| Crystal | Space group | Method | Colour CIELAB (L*) | Colour CIELAB (a*) | Colour CIELAB (b*) | Colour CIELAB (C*) |
|---|---|---|---|---|---|---|
| Ca3Ta3VN8 | R-3m | r²SCAN | 59 | -2 | -5 | 6 |
| SrLaMn2O6 | I-42m | r²SCAN+U | 49 | 10 | 25 | 27 |
| La5Sn3P | P6_3/mcm | r²SCAN | 74 | -3 | 5 | 5 |
| SrCuP2 | Cmcm | r²SCAN | 71 | 6 | 11 | 12 |